DFT results

| Formula | Symmetry | Method | Result |
|---|---|---|---|
| monoclinic C6H7ClCoN2O3 | P2_1/c | r²SCAN+rVV10 | in-plane effective electron mass m*_e,∥ 17 mₑ; electron DOS effective mass 12 mₑ; conduction band effective density of states N_c at 300 K 9.9e+20 per cm³; gap to the next-higher conduction band in the same spin channel 0.00 eV; hole DOS mass m_dh 18 mₑ; effective valence band density of states (300 K) 1.9e+21 per cm³ |
| monoclinic RbNbOBr4 | C2 | r²SCAN+rVV10 | in-plane effective electron mass m*_e,∥ 1.8 mₑ; electron DOS effective mass 5.9 mₑ; conduction band effective density of states N_c at 300 K 3.6e+20 per cm³; ΔE to next CB 0.67 eV; hole effective mass 4.3 mₑ; effective hole mass in the layer plane 4.9 mₑ |
| monoclinic YInI6 | C2 | r²SCAN+rVV10 | in-plane effective electron mass m*_e,∥ 1.4 mₑ; electron DOS effective mass 2.4 mₑ; conduction band effective density of states N_c at 300 K 9e+19 per cm³; ΔE to next CB 1.55 eV; hole effective mass 1.4 mₑ; effective hole mass in the layer plane 2.1 mₑ |
| monoclinic CePuBr6 | C2/m | r²SCAN+rVV10 | in-plane effective electron mass m*_e,∥ 19 mₑ; electron DOS effective mass 14 mₑ; conduction band effective density of states N_c at 300 K 1.3e+21 per cm³; gap to the next-higher conduction band in the same spin channel 0.03 eV; energy separation to the opposite-spin conduction band minimum 1.33 eV; hole DOS mass m_dh 24 mₑ |
| triclinic Au2SeCl2 | P-1 | r²SCAN+rVV10 | in-plane effective electron mass m*_e,∥ 0.61 mₑ; electron DOS effective mass 1.2 mₑ; conduction band effective density of states N_c at 300 K 3.4e+19 per cm³; ΔE to next CB 0.42 eV; hole effective mass 0.60 mₑ; effective hole mass in the layer plane 0.45 mₑ |
| triclinic Cu2MnBr8 | P-1 | r²SCAN+U+rVV10 | in-plane effective electron mass m*_e,∥ 2.6 mₑ; electron DOS effective mass 3.4 mₑ; conduction band effective density of states N_c at 300 K 1.6e+20 per cm³; gap to the next-higher conduction band in the same spin channel 0.08 eV; hole effective mass 2.7 mₑ; effective hole mass in the layer plane 2.0 mₑ |
| monoclinic C6H16Cl4N2Pb | P2_1/c | r²SCAN+rVV10 | in-plane effective electron mass m*_e,∥ 0.41 mₑ; electron DOS effective mass 1.2 mₑ; conduction band effective density of states N_c at 300 K 3.4e+19 per cm³; ΔE to next CB 0.32 eV; hole effective mass 0.68 mₑ; effective hole mass in the layer plane 0.46 mₑ |
| triclinic TbPSe4 | P-1 | r²SCAN+rVV10 | in-plane effective electron mass m*_e,∥ 0.60 mₑ; electron DOS effective mass 1.3 mₑ; conduction band effective density of states N_c at 300 K 3.7e+19 per cm³; ΔE to next CB 0.54 eV; hole effective mass 1.6 mₑ; effective hole mass in the layer plane 1.5 mₑ |
| triclinic C10H8CoN6O4S2 | P-1 | r²SCAN+rVV10 | in-plane effective electron mass m*_e,∥ 2.0 mₑ; electron DOS effective mass 2.1 mₑ; conduction band effective density of states N_c at 300 K 7.9e+19 per cm³; gap to the next-higher conduction band in the same spin channel 0.04 eV; hole effective mass 2.2 mₑ; effective hole mass in the layer plane 7.2 mₑ |
| monoclinic CrHBr4 | C2/c | r²SCAN+U+rVV10 | in-plane effective electron mass m*_e,∥ 2.3 mₑ; electron DOS effective mass 4.0 mₑ; conduction band effective density of states N_c at 300 K 2e+20 per cm³; gap to the next-higher conduction band in the same spin channel 0.00 eV; energy separation to the opposite-spin conduction band minimum 1.30 eV; hole effective mass 4.4 mₑ |
| KHgBr2Cl | P21/m | r²SCAN+rVV10 | in-plane effective electron mass m*_e,∥ 0.39 mₑ; electron DOS effective mass 0.46 mₑ; conduction band effective density of states N_c at 300 K 7.8e+18 per cm³; ΔE to next CB 0.54 eV; hole effective mass 2.4 mₑ; effective hole mass in the layer plane 2.5 mₑ |
| monoclinic FeF3 (iron(III) fluoride) | C2/m | r²SCAN+U+rVV10 | in-plane effective electron mass m*_e,∥ 44 mₑ; electron DOS effective mass 23 mₑ; conduction band effective density of states N_c at 300 K 2.8e+21 per cm³; gap to the next-higher conduction band in the same spin channel 0.01 eV; hole effective mass 9.2 mₑ; effective hole mass in the layer plane 15 mₑ |
| monoclinic GaIrS3 | P2_1/m | r²SCAN+rVV10 | in-plane effective electron mass m*_e,∥ 0.87 mₑ; electron DOS effective mass 1.5 mₑ; conduction band effective density of states N_c at 300 K 4.7e+19 per cm³; ΔE to next CB 0.80 eV; hole effective mass 1.3 mₑ; effective hole mass in the layer plane 1.3 mₑ |
| LiHgI3 | Cmc21 | r²SCAN+rVV10 | in-plane effective electron mass m*_e,∥ 0.40 mₑ; electron DOS effective mass 0.47 mₑ; conduction band effective density of states N_c at 300 K 8.2e+18 per cm³; ΔE to next CB 0.23 eV; hole effective mass 2.0 mₑ; effective hole mass in the layer plane 2.3 mₑ |
| PbMnGe2Cl8 | P-1 | r²SCAN+U+rVV10 | in-plane effective electron mass m*_e,∥ 1.8 mₑ; electron DOS effective mass 4.4 mₑ; conduction band effective density of states N_c at 300 K 2.3e+20 per cm³; gap to the next-higher conduction band in the same spin channel 0.02 eV; hole effective mass 4.8 mₑ; effective hole mass in the layer plane 11 mₑ |
| monoclinic VTc2O8 | C2/m | r²SCAN+rVV10 | in-plane effective electron mass m*_e,∥ 0.76 mₑ; electron DOS effective mass 2.0 mₑ; conduction band effective density of states N_c at 300 K 7.1e+19 per cm³; gap to the next-higher conduction band in the same spin channel 0.08 eV; hole effective mass 1.1 mₑ; effective hole mass in the layer plane 0.74 mₑ |
| InGaTiF6 | C2 | r²SCAN+U | in-plane effective electron mass m*_e,∥ 12 mₑ; electron DOS effective mass 12 mₑ; conduction band effective density of states N_c at 300 K 1.1e+21 per cm³; ΔE to next CB 0.00 eV; hole effective mass 1.7 mₑ; effective hole mass in the layer plane 1.6 mₑ |
| Pb2RuCl8 | C2/m | r²SCAN+rVV10 | in-plane effective electron mass m*_e,∥ 20 mₑ; electron DOS effective mass 13 mₑ; conduction band effective density of states N_c at 300 K 1.2e+21 per cm³; gap to the next-higher conduction band in the same spin channel 0.04 eV; hole effective mass 3.5 mₑ; effective hole mass in the layer plane 2.5 mₑ |
| MnSbO2At | P21/m | r²SCAN+rVV10 | in-plane effective electron mass m*_e,∥ 1.4 mₑ; electron DOS effective mass 1.3 mₑ; conduction band effective density of states N_c at 300 K 3.6e+19 per cm³; gap to the next-higher conduction band in the same spin channel 0.17 eV; hole effective mass 0.77 mₑ; effective hole mass in the layer plane 0.51 mₑ |
| monoclinic La2SnBr8 | C2/m | r²SCAN+rVV10 | in-plane effective electron mass m*_e,∥ 2.7 mₑ; electron DOS effective mass 2.2 mₑ; conduction band effective density of states N_c at 300 K 8e+19 per cm³; ΔE to next CB 0.02 eV; hole effective mass 3.8 mₑ; effective hole mass in the layer plane 3.1 mₑ |
| monoclinic CrI2Cl | C2/m | r²SCAN+U+rVV10 | in-plane effective electron mass m*_e,∥ 2.9 mₑ; electron DOS effective mass 2.3 mₑ; conduction band effective density of states N_c at 300 K 8.8e+19 per cm³; gap to the next-higher conduction band in the same spin channel 0.03 eV; energy separation to the opposite-spin conduction band minimum 1.47 eV; hole effective mass 1.2 mₑ |
| monoclinic C14H18N2O5Zn | C2/c | r²SCAN+rVV10 | in-plane effective electron mass m*_e,∥ 3.7 mₑ; electron DOS effective mass 5.9 mₑ; conduction band effective density of states N_c at 300 K 3.6e+20 per cm³; ΔE to next CB 0.44 eV; hole effective mass 3.0 mₑ; effective hole mass in the layer plane 2.0 mₑ |
| monoclinic CaMgBr4 | P2/m | r²SCAN+rVV10 | in-plane effective electron mass m*_e,∥ 0.36 mₑ; electron DOS effective mass 0.40 mₑ; conduction band effective density of states N_c at 300 K 6.3e+18 per cm³; ΔE to next CB 0.44 eV; hole effective mass 1.3 mₑ; effective hole mass in the layer plane 3.4 mₑ |
| monoclinic UAsSe4 | P2/m | r²SCAN+rVV10 | in-plane effective electron mass m*_e,∥ 3.2 mₑ; electron DOS effective mass 6.4 mₑ; conduction band effective density of states N_c at 300 K 4e+20 per cm³; gap to the next-higher conduction band in the same spin channel 0.09 eV; hole effective mass 0.98 mₑ; effective hole mass in the layer plane 0.75 mₑ |
| KHCO3 | P21/c | r²SCAN+rVV10 | in-plane effective electron mass m*_e,∥ 0.94 mₑ; electron DOS effective mass 0.88 mₑ; conduction band effective density of states N_c at 300 K 2.1e+19 per cm³; ΔE to next CB 0.20 eV; hole effective mass 5.0 mₑ; effective hole mass in the layer plane 8.4 mₑ |
| monoclinic ScBr3 (scandium bromide) | C2/m | r²SCAN+rVV10 | in-plane effective electron mass m*_e,∥ 1.7 mₑ; electron DOS effective mass 2.2 mₑ; conduction band effective density of states N_c at 300 K 8.2e+19 per cm³; ΔE to next CB 0.03 eV; hole effective mass 1.6 mₑ; effective hole mass in the layer plane 2.7 mₑ |
| monoclinic CdIn2Br2Cl2 | C2/m | r²SCAN+rVV10 | in-plane effective electron mass m*_e,∥ 0.52 mₑ; electron DOS effective mass 0.85 mₑ; conduction band effective density of states N_c at 300 K 2e+19 per cm³; ΔE to next CB 1.00 eV; hole effective mass 1.5 mₑ; effective hole mass in the layer plane 2.1 mₑ |
| monoclinic Sr4NpN4 | C2/m | r²SCAN+rVV10 | in-plane effective electron mass m*_e,∥ 0.68 mₑ; electron DOS effective mass 1.5 mₑ; conduction band effective density of states N_c at 300 K 4.7e+19 per cm³; gap to the next-higher conduction band in the same spin channel 0.17 eV; hole effective mass 0.96 mₑ; effective hole mass in the layer plane 0.72 mₑ |
| monoclinic RaSb2F12 | C2 | r²SCAN+rVV10 | in-plane effective electron mass m*_e,∥ 0.84 mₑ; electron DOS effective mass 0.81 mₑ; conduction band effective density of states N_c at 300 K 1.8e+19 per cm³; ΔE to next CB 0.75 eV; hole DOS mass m_dh 32 mₑ; effective valence band density of states (300 K) 4.5e+21 per cm³ |
| Na2AgCeBr8 | P-1 | r²SCAN+rVV10 | in-plane effective electron mass m*_e,∥ 26 mₑ; electron DOS effective mass 10 mₑ; conduction band effective density of states N_c at 300 K 7.9e+20 per cm³; gap to the next-higher conduction band in the same spin channel 0.07 eV; hole effective mass 9.7 mₑ; effective hole mass in the layer plane 7.0 mₑ |
| orthorhombic C10H10AgBF4N4S | P2_12_12 | r²SCAN+rVV10 | in-plane effective electron mass m*_e,∥ 4.2 mₑ; electron DOS effective mass 11 mₑ; conduction band effective density of states N_c at 300 K 9.4e+20 per cm³; ΔE to next CB 0.00 eV; hole effective mass 13 mₑ; effective hole mass in the layer plane 11 mₑ |
| Tm(OH)2Br | P21/m | r²SCAN+rVV10 | in-plane effective electron mass m*_e,∥ 1.2 mₑ; electron DOS effective mass 1.2 mₑ; conduction band effective density of states N_c at 300 K 3.1e+19 per cm³; ΔE to next CB 0.54 eV; hole effective mass 1.8 mₑ; effective hole mass in the layer plane 1.4 mₑ |